Simulation summary

Formula & Symmetry & Theory & Result \\
\hline
LiCd2InTe4 & I-4 & HSE06 hybrid DFT & calculated energy band gap 1.79 eV \\
Fe2CuGe & P-3m1 & r2SCAN meta-GGA & V/N 12.6 Å³ per atom \\
LiV3OF11 & P21 & r2SCAN+U+rVV10 & G 24 GPa; Young's modulus 58 GPa \\
U2OsGa3 & P6_3/mmc & r2SCAN meta-GGA & magnetic moment 0.97 μB per atom \\
Co4Pd6Pt4Be & I4/mmm & GGA-PBEsol & bulk modulus B0 230 GPa \\
CoNiPd4Si3 & Amm2 & GGA-PBEsol & calculated energy band gap 0.00 eV \\
Cu2NiWS5 & P1 & r2SCAN+rVV10 & largest site-resolved magnetic moment 0.66 μ_B; magnetic polarization J 0.00 T; modulus of the electron spin polarization P(EF) 0.00 % \\
ordered AcFeGe0.5Si1.5 & Amm2 & r2SCAN meta-GGA & ΔHf -0.45 eV/atom \\